First-principles data

compound  symmetry  functional  result
orthorhombic BeZnCd2SeTe3  Amm2, No. 38  r2SCAN  mean nearest-neighbour (NN) distance of cadmium for a coordination number of 4 2.768 Å
monoclinic CdHg3SSeTe2  Cm, No. 8  r2SCAN  mean nearest-neighbour (NN) distance of cadmium for a coordination number of 4 2.723 Å; mean nearest-neighbour (NN) distance of mercury for a coordination number of 4 2.740 Å
monoclinic CdHgZn3S3Te2  Cm, No. 8  HSE06  mean nearest-neighbour (NN) distance of cadmium for a coordination number of 4 2.679 Å; mean nearest-neighbour (NN) distance of mercury for a coordination number of 4 2.675 Å
orthorhombic BaCdCu2O4  Cmmm, No. 65  r2SCAN  mean nearest-neighbour (NN) distance of cadmium for a coordination number of 4 2.160 Å